DFT results

r2SCAN+SOC gives VMo₅N₃ (P3m1, trigonal) an average DOS within approximately ±0.2 eV of the Fermi level of 0.599 states/eV per atom.
r2SCAN predicts that VPd₇ (I4/mmm, tetragonal) (+3% biaxial strain in the (110) plane) (remark: doubtful: the average over energy may be far from the value at the Fermi level itself, and can even change the other way) has an average DOS within approximately ±0.2 eV of the Fermi level of 0.965 states/eV per atom.
r2SCAN predicts that Rh₃Zn₂As (P-3m1, trigonal) has an average DOS within approximately ±0.2 eV of the Fermi level of 0.394 states/eV per atom.
AM05 gives BaCu₂GaS₄ (I-42m, tetragonal) an average DOS within approximately ±0.2 eV of the Fermi level of 0.484 states/eV per atom.
PBEsol predicts that Mn₆O (P-31m, trigonal) (-1.5% uniaxial strain along [11-20]) has an average DOS within approximately ±0.2 eV of the Fermi level of 1.162 states/eV per atom, a strain energy per atom of 2.043 meV atom⁻¹ and a uniaxial stress (+ tensile, − compressive) of -4.232 GPa.
LDA gives Mn₄CuAl₅ (P4/mmm, tetragonal) an average DOS within approximately ±0.2 eV of the Fermi level of 0.537 states/eV per atom, a near-EF spin polarization of -33.81 %, a highest spin magnetic moment among all atomic sites of 2.088 μ_B, an E_MAE (easy axis > 0) of 0.133 meV atom⁻¹, a magnetocrystalline anisotropy energy density (positive for an easy axis) of 1.673 MJ/m³ and an orbital moment m_orb of the most strongly magnetic element of 0.048 μ_B.
r2SCAN+rVV10 gives ZrFe2Sb (P63/mmc) (remark: not the ground state) an average DOS within approximately ±0.2 eV of the Fermi level of 0.659 states/eV per atom, a near-EF spin polarization of -25.08 % and a highest spin magnetic moment among all atomic sites of 2.531 μ_B.
r2SCAN gives Y5N (R-3m) (-0.75% uniaxial strain along [1-100]) an average DOS within approximately ±0.2 eV of the Fermi level of 1.001 states/eV per atom, a strain energy per atom of 0.430 meV atom⁻¹ and a uniaxial stress (+ tensile, − compressive) of -0.674 GPa.
rSCAN gives fluorite-type PbO₂ (at 1.5 GPa) an average DOS within approximately ±0.2 eV of the Fermi level of 0.240 states/eV per atom and an average Fermi velocity of 2.135 10⁵ m/s.
HSE06 gives Nb₃Ru₄In (R-3m, rhombohedral) (+0.75% biaxial strain in the (0001) plane) an average DOS within approximately ±0.2 eV of the Fermi level of 0.691 states/eV per atom, a strain energy per atom of 2.353 meV atom⁻¹ and an average in-plane stress (tensile positive) of 3.021 GPa.
PBEsol predicts that InGa₂B₂Bi₅ (R3m, rhombohedral) (+1.2% biaxial strain in the (0001) plane) has an average DOS within approximately ±0.2 eV of the Fermi level of 0.199 states/eV per atom and an average in-plane stress (tensile positive) of 1.008 GPa.
WC predicts that D022 VAl₃ (+1.2% shear strain between [100] and [001]) has an average DOS within approximately ±0.2 eV of the Fermi level of 0.249 states/eV per atom and an average Fermi velocity of 1.997 10⁵ m/s.
BEEF-vdW gives Pd₂Ni₂GeTi (P4mm, tetragonal) an average DOS within approximately ±0.2 eV of the Fermi level of 0.462 states/eV per atom.
PBEsol gives BaTi₂AlO₆ (Cm, monoclinic) (+1% uniaxial strain along [001]) an average DOS within approximately ±0.2 eV of the Fermi level of 0.311 states/eV per atom, a near-EF spin polarization of 77.31 %, a highest spin magnetic moment among all atomic sites of 0.525 μ_B, a strain energy per atom of 0.905 meV atom⁻¹ and a uniaxial stress (+ tensile, − compressive) of 2.822 GPa.
SCAN predicts that Hf₃Rh₂PtAl₃ (P-62m, hexagonal) has an average DOS within approximately ±0.2 eV of the Fermi level of 0.458 states/eV per atom.
MS1 gives SrIn (Pm-3m, cubic) an average DOS within approximately ±0.2 eV of the Fermi level of 0.564 states/eV per atom, an average Fermi velocity of 7.949 10⁵ m/s and a relative total energy (R-3m phase taken as zero) of -93.46 meV atom⁻¹.